Computed values

r2SCAN+rVV10//rev-vdW-DF2 run on breakdown of (CH3)2NNH2* into N(CH3)2* and NH2* on an Ru(0001) surface carrying a preadsorbed F layer of 11.8 atoms per nm², slab area 1.02 × 10⁻¹⁴ cm² per cell (remark: the same calculation in rev-vdW-DF2 missed its lab check on clean surfaces' barriers; the barrier may be too high, as the path starts above the reactants' lowest state; any barrier to entering the layer is left out) finished: E_TS relative to the gas-phase reactant = -0.81 eV
r2SCAN+rVV10//rev-vdW-DF2 run on cleavage of CO2* into CO* and O* on Ir(211) with 7.3 CO per nm² preadsorbed, slab area 1.09 × 10⁻¹⁴ cm² per cell (remark: the same calculation in rev-vdW-DF2 missed its lab check on clean surfaces' barriers; the layer has a lower arrangement that the search missed; the barrier may be too high, as the path starts above the reactants' lowest state; counts from the reactant's rearranged layer) finished: E_TS relative to the gas-phase reactant = 0.35 eV, transition-state destabilization relative to the clean surface, both energies referenced to the gas (positive = less stable) = 0.74 eV
optB88-vdW//rev-vdW-DF2 run on decomposition of surface-bound CH3OH to surface-bound CH2OH and H on Mo(110) with 10.7 coadsorbed O atoms per nm², slab area 1.12 × 10⁻¹⁴ cm² per cell (remark: the same calculation in rev-vdW-DF2 missed its lab check on clean surfaces' barriers; the layer has a lower arrangement that the search missed; any barrier to entering the layer is left out) finished: E_TS relative to the gas-phase reactant = 0.18 eV
optB88-vdW//rev-vdW-DF2 run on the reaction Rh(EtCp)(cod)* → Rh(cyclo[C(CHCH3)CHCHCHCH])(cod)* + H* on Rh(111) precovered with 7.6 O per nm², 1.57 nm² cell, cod: 1,5-cyclooctadiene (remark: the same calculation in rev-vdW-DF2 missed its lab check on clean surfaces' barriers; the layer has a lower arrangement that the search missed; the layer rearranges into a higher form than its reference, and a lower one may exist; the search may have missed a lower arrangement of the layer; any barrier to entering the layer is left out) finished: E_TS relative to the gas-phase reactant = -0.53 eV
RPBE//rev-vdW-DF2 run on reaction Si3H8* → SiH3SiH2* + SiH3* on Si-terminated CoSi2(111) precovered with 3.4 (EtCp) per nm², slab area 1.49 × 10⁻¹⁴ cm² per cell (remark: the layer has a lower arrangement that the search missed; only an estimate, as no saddle converged) finished: E_TS relative to the gas-phase reactant = 3.68 eV
r2SCAN+rVV10//rev-vdW-DF2 run on reaction Ti(N(CH3)2)3(Cp)* → Ti(N(CH3)2)3* + (Cp)* on Si-terminated C54-TiSi2(111) precovered with 17.6 Ti per nm², slab area 1.82 × 10⁻¹⁴ cm² per cell (remark: the same calculation in rev-vdW-DF2 missed its lab check on clean surfaces' barriers; the program warned about an electronic state; the top lies below the separated reactants or products) finished: E_TS relative to the gas-phase reactant = -3.81 eV